First-principles data

Crystal, Case, Functional, Remark, Total intrinsic atomic orbital charge on the outer waters [e]
[Ce(C₂O₄)₂(H₂O)₅]⁰(aq), "capped square antiprismatic, singlet, ligand bound by 4 carboxyl O; ligand, in any protonation state: oxalate", ωB97M-V/SMD//B3LYP-D4 with 12 explicit outer waters, -, 0.27
aqueous [Mn(C3H2O4)(H2O)4]⁺, "octahedral, quintet, ligand bound by 2 carboxyl O; ligand, in any protonation state: malonate", ωB97M-V/SMD//B3LYP-D4 with 12 explicit outer waters, a structure keeps a stray imaginary mode, 0.44
[Bi(C₁₀H₁₂N₂O₈)(H₂O)₂]⁻(aq), "dodecahedral, singlet, ligand bound by 2 amine N and 4 carboxyl O; ligand, in any protonation state: ethylenediaminetetraacetate", ωB97M-V/SMD//B3LYP-D4 with 12 explicit outer waters, -, -0.39
[Cu(C₄H₄O₄)(H₂O)₂]⁻(aq), "seesaw, singlet, ligand bound by 2 carboxyl O; ligand, in any protonation state: succinate", ωB97M-V/SMD//B3LYP-D4 with 12 explicit outer waters, -, -0.32
[VO(H₂PO₄)(H₃PO₄)(OH)(H₂O)₂]+ (solvent: water), "octahedral, singlet, ligand bound by 2 phosphoryl O, protonated at phosphoryl O ×5; ligand, in any protonation state: phosphate", ωB97M-V/SMD//B3LYP-D4 with 12 explicit outer waters, -, 0.70